Calculations on the metal atom (of those within 4 Å) whose 1s level changes most at an O vacancy (charge +2) in low-density amorphous InGaZnO₄ (4.75 g/cm³) with r²SCAN ΔSCF (remark: not checked against measurements; a learned potential made the glass; some sites aren't minima in HSE06; some sites include a lasting rearrangement of the glass) yield a scatter (1σ) of the core-level In 3d binding-energy shift (over 13 sites where that is In) of 0.29 eV.
With HSE06 ΔSCF on r²SCAN geometries, we obtain for the metal atom (of those within 4 Å) whose 1s level changes most at interstitial H (charge +1) in amorphous In₂O₃ (remark: not checked against measurements; a learned potential made the glass; some sites aren't minima in HSE06; some sites include a lasting rearrangement of the glass) a scatter (1σ) of the core-level In 3d binding-energy shift (over 29 sites where that is In) of 0.25 eV.
Calculations on a metal with a share of the trapped electrons at interstitial H (charge -1; with two electrons trapped on metals) in In-Ga-Zn oxide (amorphous, 2:2:1 metal atomic ratio) with HSE06 ΔSCF on r²SCAN geometries (remark: not checked against measurements; a learned potential made the glass; some sites may ionize in a larger cell; some sites aren't minima in HSE06; some sites include a lasting rearrangement of the glass; most sites are probably less stable than at charge +1) yield a scatter (1σ) of the core-level In 3d binding-energy shift (over 40 sites where that is In) of 0.26 eV.
With LAK ΔSCF on r²SCAN geometries, we obtain for the nearest metal to an H on metal at an O vacancy holding one H (charge -1; with two electrons trapped on metals) in a-In-Zn-O (cation ratio In:Zn = 2:1) (remark: not checked against measurements; a learned potential made the glass; most sites may ionize in a larger cell; some sites aren't minima in HSE06; some sites include a lasting rearrangement of the glass; most sites are probably less stable than at charge +1) a scatter (1σ) of the core-level In 3d binding-energy shift (over 12 sites where that is In) of 0.20 eV and a scatter (1σ) of the core-level Zn 2p binding-energy shift (over 8 sites where that is Zn) of 0.13 eV.
With r²SCAN ΔSCF, we obtain for a metal with a share of the trapped electrons at interstitial H (charge -1; with two electrons trapped on metals) in In-Ga-Zn oxide (amorphous, 4:1:1 metal atomic ratio) (remark: not checked against measurements; a learned potential made the glass; some sites may ionize in a larger cell; some sites aren't minima in HSE06; most sites include a lasting rearrangement of the glass; most sites are probably less stable than at charge +1) a scatter (1σ) of the core-level In 3d binding-energy shift (over 46 sites where that is In) of 0.33 eV.